Calculated properties

formula  space group  system  method  remark  result
Ru3Si (100) surface  P4/mmm  outermost layer a half-occupied layer of Ru, subsurface RuSi  r2SCAN meta-GGA  -  average surface stress (f_xx + f_yy)/2 (positive in tension) 2.4 N/m
AuAsO4  C2/c  C_O, Wyckoff position 8f (0.02, 0.23, 0.07)  r²SCAN with HSE06 band edges  further charges may be stable  (0/+2) thermodynamic transition level above the valence band edge 0.76 eV; (0/+2) thermodynamic transition level below the conduction band edge 2.95 eV